Calculated properties

Task: estimate the DFT-PBEsol result for a (100)-oriented surface of tetragonal WTiO4 [No. 119] (5.8 Å film).
Answer: mean nearest-neighbour (NN) spacing 1.860 Å, separation of the film's two opposite outermost atomic planes 5.851 Å and shortest interatomic distance d_min 1.734 Å

Task: estimate the PBE+D3(BJ) result for a 2D slab of rhombohedral BiSbSeTe2 [No. 160] (1 layer).
Answer: mean nearest-neighbour (NN) spacing 2.975 Å, out-of-plane distance between the outermost atoms 7.365 Å and length of lattice vector a 4.221 Å

Q: What does DFT-PBEsol give for the (010) surface of Fe3PtPdNi [Amm2] (7.4 Å film)?
A: The mean nearest-neighbour (NN) spacing is 2.480 Å, the separation of the film's two opposite outermost atomic planes is 5.678 Å and the shortest interatomic distance d_min is 2.438 Å.

Q: What does DFT-PBE give for a (11-20)-oriented surface of trigonal Ge3C [No. 156] (9.1 Å film)?
A: The mean nearest-neighbour (NN) spacing is 2.116 Å, the separation of the film's two opposite outermost atomic planes is 8.661 Å and the shortest interatomic distance d_min is 1.913 Å.

Q: What does DFT-PBEsol give for a (11-20)-oriented surface of trigonal InGaAl2N4 [No. 156] (8.1 Å film)?
A: The mean nearest-neighbour (NN) spacing is 1.893 Å, the separation of the film's two opposite outermost atomic planes is 7.089 Å and the shortest interatomic distance d_min is 1.776 Å.

Task: estimate the DFT-PBE result for a (100)-oriented surface of orthorhombic CoAuGe2 [No. 31] (5.5 Å film).
Answer: mean nearest-neighbour (NN) spacing 2.383 Å, separation of the film's two opposite outermost atomic planes 4.163 Å and shortest interatomic distance d_min 2.320 Å

Q: What does DFT-PBE give for a (100)-oriented surface of FeB-type titanium monosilicide [No. 62] (9.8 Å film)?
A: The mean nearest-neighbour (NN) spacing is 2.463 Å, the separation of the film's two opposite outermost atomic planes is 8.153 Å and the shortest interatomic distance d_min is 2.385 Å.

Task: estimate the DFT-PBE result for a (100)-oriented surface of orthorhombic CuSeS [No. 29] (9.0 Å film).
Answer: mean nearest-neighbour (NN) spacing 2.279 Å, separation of the film's two opposite outermost atomic planes 7.401 Å and shortest interatomic distance d_min 2.223 Å

Q: What does DFT-PBEsol give for a (11-20)-oriented surface of PtCoO2 delafossite (8.4 Å film)?
A: The mean nearest-neighbour (NN) spacing is 1.891 Å, the separation of the film's two opposite outermost atomic planes is 7.008 Å and the shortest interatomic distance d_min is 1.825 Å.

Q: What does DFT-PBE give for a (10-10)-oriented surface of rhombohedral TiNbRu4Al2 [No. 166] (6.3 Å film)?
A: The mean nearest-neighbour (NN) spacing is 2.521 Å, the separation of the film's two opposite outermost atomic planes is 5.084 Å and the shortest interatomic distance d_min is 2.388 Å.

Q: What does DFT-PBEsol give for a (110)-oriented surface of tetragonal Mg2PdZn [No. 123] (4.5 Å film)?
A: The mean nearest-neighbour (NN) spacing is 2.698 Å, the separation of the film's two opposite outermost atomic planes is 2.599 Å and the shortest interatomic distance d_min is 2.669 Å.

Task: estimate the DFT-PBEsol result for a (001)-oriented surface of orthorhombic KFeCl3 [No. 62] (7.1 Å film).
Answer: mean nearest-neighbour (NN) spacing 2.514 Å, separation of the film's two opposite outermost atomic planes 5.712 Å and shortest interatomic distance d_min 2.319 Å

Task: estimate the DFT-r2SCAN result for a (110)-oriented surface of orthorhombic Ti2CuAl [No. 47] (9.2 Å film).
Answer: mean nearest-neighbour (NN) spacing 2.653 Å, separation of the film's two opposite outermost atomic planes 7.210 Å and shortest interatomic distance d_min 2.624 Å

Q: What does DFT-PBE give for the (001) surface of SnSe2 [Fd-3m] (11.1 Å film)?
A: The mean nearest-neighbour (NN) spacing is 2.694 Å, the separation of the film's two opposite outermost atomic planes is 8.779 Å and the shortest interatomic distance d_min is 2.638 Å.

Task: estimate the DFT-PBE result for a (110)-oriented surface of tetragonal RuCoSi2 [No. 123] (4.1 Å film).
Answer: mean nearest-neighbour (NN) spacing 2.389 Å, separation of the film's two opposite outermost atomic planes 2.034 Å and shortest interatomic distance d_min 2.354 Å

Q: What does DFT-PBEsol give for a (11-20)-oriented surface of rhombohedral elemental bismuth (4.5 Å film)?
A: The mean nearest-neighbour (NN) spacing is 3.027 Å, the separation of the film's two opposite outermost atomic planes is 1.931 Å and the shortest interatomic distance d_min is 3.027 Å.

Q: What does DFT-PBEsol give for a (100)-oriented surface of monoclinic YSc4N5 [No. 12] (4.6 Å film)?
A: The mean nearest-neighbour (NN) spacing is 2.017 Å, the separation of the film's two opposite outermost atomic planes is 3.223 Å and the shortest interatomic distance d_min is 1.977 Å.

Task: estimate the DFT-PBE result for the (010) surface of C2GeSi5 [Cm] (3.5 Å film).
Answer: mean nearest-neighbour (NN) spacing 1.902 Å, separation of the film's two opposite outermost atomic planes 2.512 Å and shortest interatomic distance d_min 1.518 Å

Q: What does DFT-PBE give for the (10-10) surface of CdSn2Te3 [P-3m1] (3.9 Å film)?
A: The mean nearest-neighbour (NN) spacing is 2.877 Å, the separation of the film's two opposite outermost atomic planes is 2.151 Å and the shortest interatomic distance d_min is 2.811 Å.

Q: What does DFT-PBE give for a (110)-oriented surface of tetragonal Pt2AgZn [No. 123] (8.1 Å film)?
A: The mean nearest-neighbour (NN) spacing is 2.664 Å, the separation of the film's two opposite outermost atomic planes is 6.260 Å and the shortest interatomic distance d_min is 2.571 Å.

Q: What does PBE+D3(BJ) give for a 2D slab of tetragonal Ca2CuO2Br2 [No. 139] (2 layers)?
A: The mean nearest-neighbour (NN) spacing is 2.386 Å and the out-of-plane distance between the outermost atoms is 14.57 Å.

Task: estimate the PBE+D3(BJ) result for a 2D slab of hexagonal niobium(IV) selenide (NbSe2) [No. 194] (3 layers).
Answer: mean nearest-neighbour (NN) spacing 2.592 Å, out-of-plane distance between the outermost atoms 15.54 Å and mean spacing of neighbouring layers 6.077 Å

Task: estimate the DFT-PBE result for a (010)-oriented surface of orthorhombic WVO4 [No. 65] (3.4 Å film).
Answer: mean nearest-neighbour (NN) spacing 1.941 Å, separation of the film's two opposite outermost atomic planes 2.605 Å and shortest interatomic distance d_min 1.933 Å

Q: What does DFT-PBEsol give for a (0001)-oriented slab of niobium disilicide (NbSi2) (about 9 Å thick, with Mo for the outermost Nb)?
A: The mean nearest-neighbour (NN) spacing is 2.508 Å, the out-of-plane distance between the outermost atoms is 6.602 Å and the dNN between a substituted site and the rest of the film is 2.437 Å.